Simulation summary

## RuNiGe2 (Pmc21)
LAK results
electronic DOS in a window of about ±0.2 eV centered on the Fermi energy: 0.233 states/eV per atom

## TiVFe₂ (P4/mmm), uniaxially strained by +3.6% along [001], zero transverse strain
DFT-PBEsol results
electronic DOS in a window of about ±0.2 eV centered on the Fermi energy: 0.900 states/eV per atom
Fermi-surface average of vF: 2.541 10⁵ m/s
spin polarisation in the vicinity of the Fermi level: 57.29 %
largest local magnetic moment (spin contribution): 0.605 μ_B
elastic strain energy: 13.69 meV atom⁻¹
uniaxial normal stress (compression negative): 10.04 GPa